wurtzite gallium nitride [P6₃mc], Zn_Ga, charge 0, spin 1/2, about Cs symmetry, nucleus: Ga with 4 N at 1.93 to 1.96 Å, 4.62 Å from the atom with the most spin, mean of 2 alike / r2SCAN on HSE06 geometries (remark: the isotropic part lacks core polarization; in a test radical the isotropic part was over 25% off the all-electron value) / Fermi contact term for ⁶⁹Ga: -19.7 MHz / b(⁶⁹Ga) (axial hf term, A∥ = a + 2b): 0.94 MHz